Computed values

Q: What does r2SCAN+rVV10 give for Li4VCO6 (C2)?
A: The heat of formation is -2.20 eV atom⁻¹.